Formula, Symmetry, System, Theory, Remark, Work function [eV]
Sc4Rh2CoPd (10-10), #166, 5.2-Å-thick slab, PBEsol, -, 3.5
CrIr2Zn (110), #123, 7.7-Å-thick slab, vdW-DF-cx, -, 4.8
Ir2Sn3, C2/c, "(010) surface, 6.0 Å film", PBEsol, -, 4.5
Zr2WTiTe8, #12, "atomically thin sheet, 1L", rVV10, -, 4.8
YZnNiGe2, I-4m2, "(100) surface, 6.0 Å film", PBEsol, -, 4.3
ZrNiCuAl (11-20), #187, 8.3-Å-thick slab, r²SCAN, -, 4.3
Ta3Mo (100), #129, 9.7-Å-thick slab, HSE06, -, 3.8
Ti4N5 (100), #87, 6.6-Å-thick slab, optB88-vdW, -, 3.3
Sc6Ru5Ag (001), #71, 13.5-Å-thick slab, vdW-DF2, -, 4.4
ZrTiAg, -, "(101) film, about 10 Å thick, with Au for the outermost Ag", r²SCAN, -, 4.0
Cs3Te2Se2 (110), #2, 13.1-Å-thick slab, r²SCAN, -, 3.6
CaMgYZn (110), #216, 5.2-Å-thick slab, HSE06, -, 3.2
Sr8Ca, I4/mmm, "(001) surface, 8.8 Å film", r²SCAN, -, 2.5
LaInO, P4/nmm, "(100) surface, 8.1 Å film", PBEsol, -, 2.9
Ir3Al4, R-3m, "(0001) surface, 20.2 Å film", r²SCAN, -, 4.6
Au3Ga2Al, -, "film with its surfaces parallel to the (001) planes, ~10 Å slab cut parallel to {001} of the tetragonal parent structure, with Pt occupying the outermost Au sites", r²SCAN, -, 4.6
VGa3 (100), #139, 3.7-Å-thick slab, r²SCAN, -, 4.6
Nb3Si2 (101), #127, 9.3-Å-thick slab, r²SCAN, -, 3.8
ordered Ga0.7Al0.3 (100), #12, 22.2-Å-thick slab, rev-vdW-DF2, -, 4.3
MnCo3 (11-20), #187, 4.9-Å-thick slab, r²SCAN, -, 4.3
MnGaB (100), #65, 8.4-Å-thick slab, PBEsol, -, 4.5
SnTe3, P4/nmm, "(001) surface, 12.9 Å film", HSE06, -, 5.1
HfNi4P2, P42/mnm, "(001) surface, 7.1 Å film", r²SCAN+rVV10, -, 4.7
Co3Al (110), #225, 7.9-Å-thick slab, HSE06, doubtful, 4.5
Ti4Nb2CN5 (100), #12, 4.5-Å-thick slab, PBEsol, -, 3.3
Pd6Au2Ag (100), #12, 8.4-Å-thick slab, r²SCAN+SOC, -, 5.0
NbPd8 (100), #139, 8.2-Å-thick slab, PBEsol, -, 4.9
ZrMoSi (001), #62, 8.2-Å-thick slab, r²SCAN, -, 4.1
YScPd4Sn2 (11-20), #166, 6.9-Å-thick slab, OFR2, -, 3.8
Sc2NiAg (110), #123, 6.7-Å-thick slab, LDA, -, 3.6
Ir3InAl2, P4/mmm, "(110) surface, 6.3 Å film", PBEsol, -, 4.9
Hf3Ta2S2Se8, #8, "atomically thin sheet, 2 ML", LDA, -, 5.5